Computed values

[r2SCAN on HSE06 geometries] zinc monoxide, Li_Zn-Ag_Zn pair, charge 0, spin 1, about Cs symmetry, nucleus: Zn with 4 O at 1.95 to 2.01 Å, 3.26 Å from the atom with the most spin (remark: the isotropic part lacks core polarization): isotropic ⁶⁷Zn hyperfine coupling a = -5.34 MHz, axial ⁶⁷Zn hyperfine coupling b (A∥ = a + 2b) = 0.72 MHz
[DD-PBE0 on HSE06 geometries] rutile SnO2 (space group P42/mnm), Zn on Sn's site, charge +2, spin 2, about C2v symmetry, nucleus: Zn with 4 O at 1.93 to 2.08 Å, part of the defect, 2.33 Å from the atom with the most spin (remark: a lower, rearranged state exists; the isotropic part lacks core polarization): isotropic ⁶⁷Zn hyperfine coupling a = -9.10 MHz, axial ⁶⁷Zn hyperfine coupling b (A∥ = a + 2b) = 0.77 MHz